Calculated properties

When BF(ads) on Mo(321) is calculated with optB88-vdW//rev-vdW-DF2 (remark: the same calculation in rev-vdW-DF2 missed its lab check), the formation energy referenced to gas-phase BH<sub>3</sub>, HF and H<sub>2</sub> is -2.70 eV.

We ran optB88-vdW//rev-vdW-DF2 on N(CH3)2 adsorbed on Rh(111) precovered with 6.0 N per nm² (1.01 nm² cell) (remark: the same calculation in rev-vdW-DF2 missed its lab check on clean surfaces; the layer has a lower arrangement that the search missed) and found that its formation energy referenced to gas-phase CH<sub>4</sub>, NH<sub>3</sub> and H<sub>2</sub> is 1.55 eV and its adsorption energy relative to that on the clean surface (positive = destabilized) is 0.45 eV.

We ran HISS on N on O's site in amorphous InGaZnO4 of low density (4.75 g/cm³) (at an O site originally bonded to Ga at 1.88 Å, Zn at 2.01 Å, In at 2.26 Å, In at 2.45 Å, Fermi level at the conduction band minimum, against ½N2 and ½O2) (remark: a learned potential made the glass; not checked against measurements, and a related check on crystals missed; one site in one model) and found that its formation energy in charge state +1 is 5.31 eV and its formation energy in charge state -1 is 3.33 eV.

When SiN(C(CH<sub>3</sub>)(NCH<sub>3</sub>))(CH<sub>3</sub>) on Ru(10-11) is calculated with r²SCAN+rVV10//rev-vdW-DF2 (remark: the same calculation in rev-vdW-DF2 missed its lab check; some starts fell apart, so it may be short-lived), the formation energy relative to CH<sub>4</sub>(g), NH<sub>3</sub>(g), SiH<sub>4</sub>(g) and H<sub>2</sub>(g) is 0.53 eV.

When N(CH3)2 adsorbed on Al-terminated RuAl(100) is calculated with rev-vdW-DF2 (remark: this method missed its lab check), the formation energy referenced to gas-phase CH<sub>4</sub>, NH<sub>3</sub> and H<sub>2</sub> is 0.83 eV.

We ran rev-vdW-DF2 on H adatom on Ir(111) precovered with 5.6 CO per nm² (1.61 nm² cell) (remark: this method missed its lab check on clean surfaces) and found that its ΔE<sub>f</sub> (vs. H<sub>2</sub>(g)) is -0.44 eV.